Task: estimate the r2SCAN meta-GGA result for Pt2Ni3Pb4 (space group P3m1) (-1.5% biaxial strain in the (0001) plane).
Answer: lattice parameter a 4.260 angstrom, c 10.68 angstrom, density 13.81 g/cc, nearest-neighbor distance averaged over all atoms 2.640 angstrom, shortest bond length from Pb to its first coordination sphere 2.469 angstrom and longest Pb bond length in the first coordination shell 2.912 angstrom

Task: estimate the rev-vdW-DF2 result for auric chloride (AuCl$_3$) (space group P2$_1$/c, monoclinic) (biaxially strained by +3% in the (001) plane, cell otherwise fixed).
Answer: conduction-band effective mass 2.03 m₀